Calculated properties

Crystal	Space group	Case	Method	Remark	Enthalpy of formation [eV per atom]
ordered Ga$_{1.5}$Al$_{0.5}$Se$_{0.5}$Te$_{2.5}$	#8	-	DFT-LDA	doubtful: it includes the strain energy of another functional's geometry	-0.3
TiVO$_4$	#12	-	AM05	doubtful: it includes the strain energy of another functional's geometry	-2.8
Ba$_3$Be$_3$AsP$_2$H$_3$	#146	-	SCAN+rVV10	-	-0.8
Sn$_6$Se$_{11}$S	#8	-	MACE-MPA-0+D3(BJ) (machine-learned potential)	-	-0.4
wurtsalt ZnZrN$_2$	-	-	PET-MAD-S 1.6 (machine-learned potential)	-	-1.2
TaW$_3$Mo$_8$	#71	-	WC	doubtful: it includes the strain energy of another functional's geometry	-0.1
ZrTi2PdSi4	Pm	-	LAK	doubtful: it includes the strain energy of another functional's geometry	-0.5
InAl2Ga2Sb5	Imm2	-	DFT (PBEsol)	-	-0.1
SrZn$_3$Ga$_9$	#12	-	DFT (PBEsol)	-	-0.1
Al5Ga3P4As4	P1	-	DFT (PBEsol)	-	-0.2
W$_2$Pd$_3$Pt$_3$	#21	-	DFT-LDA	doubtful: it includes the strain energy of another functional's geometry	-0.2
AlInGa4Te3S3	#8	-	DFT-LDA	-	-0.5
Hf$_4$TeS$_3$H$_4$Br$_4$	#160	-	r²SCAN+D3(BJ)	-	-1.4
Sr2SnI6	C2/m	sheet, 1 layer	rVV10	-	-1.6
Ta$_2$Nb$_2$CN$_3$	#164	-	SOGGA	-	-1.0
KFe$_2$Se$_3$	#63	-	DFT (PBEsol)	-	-0.5
NaLa2TlSe2S2	P2/m	-	PET-OMat-S (machine-learned potential)	-	-1.6
AsS$_2$	#4	-	hybrid DFT (HSE06)	doubtful: it includes the strain energy of another functional's geometry	-0.1
Te$_2$O$_3$ClF	#1	-	SevenNet-0+D3(BJ) (machine-learned potential)	-	-1.2
TaMoS$_2$Se$_2$	#26	-	SG4	doubtful: it includes the strain energy of another functional's geometry	-0.9
AgCuSb	#139	-	DFT-LDA	doubtful: it includes the strain energy of another functional's geometry	0.1
MnCoPt$_6$Pd$_2$Ni$_2$	#6	-	hybrid DFT (HSE06)	doubtful: it includes the strain energy of another functional's geometry	-0.4
K$_2$Au$_2$ZrTe$_4$	#21	-	DFT (PBEsol)	-	-0.7
Au3Ge	P63/mmc	-	DFT (PBEsol)	-	0.1
ordered Ag$_2$Sn$_{0.5}$Si$_{0.5}$STe$_2$	#8	-	MS-B86bl	-	-0.1
Ni$_2$Sn$_2$Sb	#11	-	DFT (r2SCAN)	-	-0.1
LaZrSbO$_6$	#149	-	DFT (r2SCAN)	-	-2.9
Zr$_6$In$_4$AlGa	#139	-	DFT-LDA	doubtful: it includes the strain energy of another functional's geometry	-0.4
Ag2CuSn	Pm	-	DFT-LDA	doubtful: it includes the strain energy of another functional's geometry	0.1
MnCoNiSe$_3$	#11	2D form, 1 ML	r²SCAN+rVV10	doubtful	-0.3
Rh2Ga2Ge	P-3m1	-	DFT-LDA	doubtful: it includes the strain energy of another functional's geometry	-0.5
BeZnCd$_4$Te$_6$	#8	-	DFT (r2SCAN)	-	-0.5